tetragonal Sc4CS3 (I4/mmm), (100) surface plane, 7.6 Å slab
functional: r²SCAN
average nearest-neighbor distance: 2.378 angstrom
slab thickness between the outermost nuclei: 5.497 angstrom
separation of the closest pair of atoms: 2.193 angstrom

tetragonal chromium(II) bromide (CrBr2) (P4_2/mnm), (001) surface plane, 5.6 Å slab
functional: vdW-DF-cx
WF: 5.4 eV

As3Se4, 2D form
functional: r²SCAN+SOC
remark: doubtful
near-Fermi-level density of states (DOS, window half-width ≈ 0.4 eV): 0.354 states/eV per atom

tetragonal Al5Ni2Co3 (P4/mmm), (101) surface plane, 11.1 Å slab
functional: PBEsol
surface formation energy: 2.8 J/m²